First-principles data

Cs4RbBr5 [I4/mmm] was studied in r2SCAN + spin-orbit coupling, where its spin splitting of the valence band equals 0.00 meV, its valence-band spin-splitting coefficient α equals 0.00 eV Å, its conduction-band spin splitting equals 0.00 meV and its conduction-band spin-splitting coefficient α equals 0.00 eV Å.

Nd3Pt2 [R-3] was studied in r²SCAN, where its Re εr at 633 nm wavelength equals -6.5 and its imaginary part of the dielectric function at 633 nm equals 19.

Ca6PdAg [I4/mmm] was studied in r²SCAN, where its reflectivity (450 nm) equals 52 %, its reflectivity (550 nm) equals 74 %, its reflectivity (633 nm) equals 78 % and its reflectivity (650 nm) equals 78 %.

C18H12FNO3 [P-1] was studied in r2SCAN+rVV10 shifted to the HSE06 gap, where its calculated absorption onset energy minus bandgap equals 0.82 eV, its direct absorption edge (α = 10 μm⁻¹) equals 3.37 eV, its direct optical absorption coefficient α at λ = 589 nm equals 0.41 per μm and its theoretical maximum power conversion efficiency of a 0.5 μm thick solar cell from direct absorption equals 8.1 %.

Within r²SCAN, La2NbO5 [Pnma] is found to have a formation energy of -3.38 eV/atom.

Within r2SCAN+rVV10, C14H15N3OS [P2_1] is found to have a magnitude of CQ(S) of 26.6 MHz and a highest NQR transition frequency for S of 13.8 MHz.

Within r²SCAN, ZrNiAl2 [Cmcm] is found to have a reflectivity (450 nm) of 46 %, a reflectivity (550 nm) of 52 %, a reflectivity (633 nm) of 55 % and a reflectivity (650 nm) of 55 %.

BaGe [I41/amd] was studied in r²SCAN, where its ρλ along the worst axis equals 737 ×10⁻¹⁶ Ω m².